[r²SCAN shifted to the HSE06 gap] Ca7H12At2 (space group P-6): ordinary refractive index at 589 nm = 2.23, refractive index nc at 589 nm = 2.19
[HSE06] BaO8Sr2V2 (space group R-3m, no. 166): calculated bandgap energy = 5.3 eV
[r2SCAN] Al3Cu2La3 (space group Cmcm, no. 63): ε2 at 3 eV excluding the intraband (Drude) term = 9.6, ε2 at 5 eV excluding the intraband (Drude) term = 7.1
[HSE06] Li4MoNiO6 (space group C2, no. 5): calculated lowest direct bandgap = 3.06 eV